Calculated properties

We ran DFT (r2SCAN) on La2Mo4O15 (P21/c) and found that its shortest distance from Mo to its first shell of neighbours is 1.711 Å and its longest distance from Mo to its first shell of neighbours is 1.821 Å.